crystal; method; remark; acceptor ionisation energy [eV]
WS2–WSe2 alloy (30% WSe2) doped with Nb to 10^20.55 cm⁻³ and grown at 1100 °C, anion share 0.8 and a hydrogen partial pressure of 10^0 bar; HSE06 with charged-cell correction; hydrogen from H2 or its compound with the anion, whichever gives it the lower chemical potential; 0.166